DFT results

According to LDA, BaSr3S4 [P63/mmc, #194] (remark: doubtful: it includes the strain energy of another functional's geometry) has an enthalpy of formation of -2.3 eV per atom.